Computed values

Calculations on monoclinic yttrium oxide YO2(010) (space group C2/m) (7.4-Å-thick slab) with HISS yield a theoretical minimum direct band gap of 4.683 eV. Calculations on Sr4PdAu3Zn4 (space group Pm) with PET-OMat-S (machine-learned potential) yield a G_VRH of 17.40 GPa, a Young's modulus E in the Hill approximation of 46.40 GPa, a largest normal-mode wavenumber at the simulation cell's Brillouin-zone center of 144.9 1/cm, a ΔH_mix relative to SrPdZn (Pnma) and SrAuZn (Pnma) of 3.546 meV/atom, a ν_H of 0.333 and a polycrystalline longitudinal sound velocity of 3.035 km/s. Calculations on tetragonal Ir-Pt compound IrPt8(110) (space group I4/mmm) (5.9-Å-thick slab) with r2SCAN meta-GGA yield an electronic DOS in a window of about ±0.2 eV centered on the Fermi energy of 1.495 states/eV per atom. Calculations on Pt4CuAl3 (space group Fmmm) with DFT (PBEsol) (remark: doubtful: it relaxed to a cell whose proportions differ from the given one's by over 8%) yield a formation enthalpy of -0.86 eV atom⁻¹. Calculations on rhombohedral tantalum cobalt nickel silicide TaCoNiSi3(11-20) (space group R3m) (3.9-Å-thick slab) with HSE06 hybrid DFT yield a theoretical band gap of 0.00 eV. With r2SCAN meta-GGA, we obtain for monoclinic titanium molybdenum silicide TiMoSi4(001) (space group C2/m) (7.1-Å-thick slab) an electronic DOS in a window of about ±0.2 eV centered on the Fermi energy of 0.537 states/eV per atom. Calculations on tetragonal V-W compound VW2(001) (space group I4/mmm) (4.6-Å-thick slab) with r2SCAN+rVV10+SOC yield a surface formation energy of 4.70 J/m². Calculations on tetragonal V-W-Mn compound V4W3Mn(110) (space group P4/mmm) (4.2-Å-thick slab) with DFT-LDA yield a work function of 4.52 eV.